## monoclinic Sn<sub>2</sub>TeSeO<sub>10</sub> (C2, monoclinic)
HSE06 results
mean atomic volume: 15 Å³ per atom

## tetragonal Al<sub>4</sub>Ni<sub>2</sub>CoFeIr<sub>4</sub>Zr<sub>4</sub> (I-42m, tetragonal)
GAM results
remark: doubtful
mean atomic volume: 15 Å³ per atom

## Hg2Zn3S3Te2 (Cm)
Stillinger-Weber (force field) results
mean atomic volume: 25 Å³ per atom

## Sn2GeC (P-4m2)
r2SCAN results
mean atomic volume: 22 Å³ per atom

## trigonal Fe<sub>2</sub>RuCa<sub>2</sub>BaO<sub>9</sub> (P3m1, trigonal)
r²SCAN+rVV10 results
mean atomic volume: 12 Å³ per atom

## InHfZr4N4 (Cm)
PBEsol results
mean atomic volume: 14 Å³ per atom

## rhombohedral Ni<sub>7</sub>Ca<sub>3</sub>SiGe (R3m, rhombohedral)
MACE-MPA-0 (machine-learned potential) results
mean atomic volume: 15 Å³ per atom

## RbCdBiBr6 (P312)
PBEsol results
mean atomic volume: 38 Å³ per atom